r²SCAN predicts that potassium lithium niobium fluoride (K3Li2NbF9) (P-3m1) has a mean atomic spin moment of niobium including its induced spin density of 1 μB.
r²SCAN gives rubidium manganese bromide (Rb3Mn2Br8) (R-3m) a mean atomic spin moment of manganese including its induced spin density of 4.49 μB.
r²SCAN+U+rVV10 predicts that MnCsBr2Cl (P4/mmm) has a mean atomic spin moment of manganese including its induced spin density of 5 μB.
r²SCAN gives intermetallic La4CoPd (C2/c) a mean atomic spin moment of cobalt including its induced spin density of 0.04 μB.
r²SCAN gives intermetallic Ti4WBi2 (I4/mcm) a mean atomic spin moment of titanium including its induced spin density of 0.18 μB.
r²SCAN gives Ba2FePtO6 (R-3m) a mean atomic spin moment of iron including its induced spin density of 4.41 μB.
r²SCAN gives intermetallic ScTiGa (P4/nmm) a mean atomic spin moment of titanium including its induced spin density of 0.84 μB.
r²SCAN predicts that intermetallic Nb5VRh2 (P-4m2) has a mean atomic spin moment of vanadium including its induced spin density of 0.51 μB.